Simulation summary

At the GGA-PBE level, ordered In₀.₈₇₅Ga₀.₁₂₅ (#65) (ε_[100] = +0.75%, uniaxial) shows a longest In bond length in the first coordination shell of 3.402 Å and an average lateral strain of -0.294 %. According to GGA-PBE, In₂GaP₂As (#44) (under biaxial strain of -0.75% in the (001) plane) has a longest In bond length in the first coordination shell of 2.634 Å and an out-of-plane strain ε⊥ for the (001) orientation of 0.728 %. At the GGA-PBEsol level, In2Al2AsSb3 (Pmm2) shows a longest In bond length in the first coordination shell of 2.792 Å. According to GGA-PBEsol, In₅Sb₄Bi (#44) has a longest In bond length in the first coordination shell of 2.897 Å.